First-principles data

crystal & case & functional & remark & harmonic vibrational frequency [cm⁻¹] & harmonic vibrational frequency upon H-to-D isotopic substitution [cm⁻¹] \\
\hline
Q³ α-cristobalite SiO2(101) surface (4.9 SiOH nm⁻²) & band of the O-H stretch of hydrogen-bonded OH bonded to Ge (one mode per cell) at the reacting site after the step Ge-O-H* + HfCl4 → Ge-O-HfCl3* + HCl (earlier: GeCl4 binds at O-H and loses Cl as HCl, then H2O replaces the grafted group's Cl with OH, releasing HCl (three times)), 1.6 nm² cell & r2SCAN+rVV10 & such values missed their lab check in r2SCAN+rVV10; the product may have lower forms & 3281 & 2393 \\